Calculated properties

| crystal | space group | system | theory | remark | result |
|---|---|---|---|---|---|
| hexagonal HfB$_2$ | - | - | Ziman's formula (on r²SCAN's electron-phonon coupling, with PBEsol's spin-orbit correction) | - | temperature coefficient of the phonon-limited resistivity at 300 K (r2SCAN, with any spin-orbit correction) 0.500 % per K |
| SrV2O5 | Pmmn | start: r²SCAN | spin-polarised G0W0 from r²SCAN | - | lowest empty d level relative to the conduction band minimum (G0W0 on top of r²SCAN) 0.00 eV |
| SrThV2O8 | I-4m2 | - | DFT-HSE06 | - | ΔH$_f$ -3.1 eV per atom |
| orthorhombic Hf$_3$BeN | Cmcm | - | DFT-r2SCAN | - | theoretical density 12.06 g/cc; energy above the lowest-energy combination of other phases -17 meV per atom; cohesive energy of the solid 6.45 eV per atom; N(E$_F$) 0.66 per eV per atom |
| trigonal CeCdIn | P-3m1 | - | DFT-r2SCAN | - | site magnetic moment (max.) 1.11 μB; magnetization 0.00 T; abs(P(E$_F$)) 0.00 %; energy gain of the FM state over the most stable alternative spin configuration -9 meV per magnetic atom |
| cryolite-type Na$_3$GaF$_6$ | - | - | r²SCAN, harmonic | - | minimum optical phonon frequency at q = 0 (r2SCAN, imaginary given as negative) 72 cm-1; max. phonon frequency at q = 0 (r2SCAN, without NAC) 539 cm-1; DFT (r2SCAN) frequency of the lowest-lying period-doubling lattice mode (imaginary taken as negative) 48 cm-1; frequency of the most unstable phonon mode from r2SCAN (negative, or 0 if all modes are stable) 0 cm-1; maximum phonon frequency (r2SCAN) 565 cm-1; avg. phonon freq. (DFT, r2SCAN) 258 cm-1 |
| cubic Tl$_3$TaSe$_4$(110) slab | I-43m | - | r²SCAN+rVV10 | may be polar | surface energy γ 0.6 J m-2 |
| hexagonal TbInO$_3$ | P6$_3$cm | - | DFT-HSE06 | 4f levels left out | calculated smallest direct gap 3.82 eV |
| potassium gold telluride K₃AuTe | Pnma | - | DFT-r2SCAN | - | ΔH$_f$ -0.8 eV per atom |
| monoclinic Bi$_4$Te$_5$S | Cm | - | r²SCAN+rVV10 | - | theoretical density 7.41 g/cc; energy above the lowest-energy combination of other phases 30 meV per atom; cohesive energy of the solid 2.83 eV per atom |
| hexagonal BaGeSi$_3$O$_9$ | P-6c2 | - | DFT-r2SCAN | - | ΔH$_f$ -2.9 eV per atom |
| MgSnSb2 | I-42d | - | r²SCAN's bands fitted to HSE06's (with spin-orbit coupling) | - | input bandgap (HSE06+SOC) 0.85 eV |
| tetragonal MgHgTe$_2$ | I-42d | temperature: 300 | r²SCAN+rVV10 | - | lattice thermal conductivity along [001] at 300 K obtained by solving the BTE with r2SCAN force constants 0.68 W/(m·K) |
| monoclinic CuFeV$_4$O$_{12}$ | C2 | - | r²SCAN+U | - | volume 13 Å³ per atom |
| Ti3NbIn2C2 | P3m1 | - | DFT-r2SCAN | - | net magnetization 0.0 Bohr magnetons per atom |
| orthorhombic Hf$_2$ZrGaN(011) slab | Cmcm | - | DFT-r2SCAN | - | workfunction 3.7 eV |